Computed values

compound, symmetry, system, method, remark, dipolar hyperfine constant T for ⁴⁷Ti (A∥ = a_iso + 2T) [MHz]
HfZrO4 (HZO), Pc, "C_{O}-Ti_{Hf} associate, polar orthorhombic phase, Hf and Zr in alternate (001) planes, charge +1, spin 1/2, on the O site with 2 Hf and 1 Zr at a mean 2.11 Å, about C1 symmetry, nucleus: Ti with 6 O at 1.96 to 2.33 Å and 1 C at 2.02 Å, part of the defect, 2.02 Å from the atom with the most spin", PBEsol on HSE06 geometries, "transition-metal guests' couplings missed their lab check; this charge is never the stable one; the orbital term is left out, and may be large", 0.24
4H-SiC, P63mc, "F on C's site next to Ti on Si's site, 4H polytype, charge 0, spin 1/2, on the hexagonal site of Si and the quasi-cubic site of C, about Cs symmetry, nucleus: Ti with 3 C at 1.99 to 2.08 Å and 1 F at 2.02 Å, part of the defect and with the most spin", r2SCAN on HSE06 geometries, "transition-metal guests' couplings missed their lab check; the orbital term is left out, and may be large; in a test radical the isotropic part was over 25% off the all-electron value", 8.74